{"compound": "triclinic Ag16 Ge7 Hg8 Ru1 S32", "space_group": "P1, no. 1", "method": "r2SCAN", "net moment [μB/atom]": 0.0}